Computed values

amorphous Hf₂₈.₂Sc₇.₃Al₄.₈O₂₉.₈N₂₉.₈ by r2SCAN with HSE06's shift (remark: a learned potential made the glass) -> calculated Tauc gap 3.25 eV, refractive index at 633 nm 2.431
amorphous GePTeS (atomic ratio Ge:P:Te:S = 5:15:47:33) by r2SCAN with HSE06's shift (remark: a learned potential made the glass; this method failed a lab check: Tauc gap, between like materials) -> calculated Tauc gap 0.817 eV
amorphous GeSbSe (atomic ratio Ge:Sb:Se = 11:25:64) by r2SCAN with HSE06's shift (remark: a learned potential made the glass; this method failed a lab check: Tauc gap, between like materials) -> calculated Tauc gap 1.59 eV
amorphous Si₂₀.₅K₁₁.₈B₃.₉P₃.₁O₆₀.₆ by r2SCAN with HSE06's shift (remark: a learned potential made the glass) -> calculated Tauc gap 6.58 eV, refractive index at 633 nm 1.478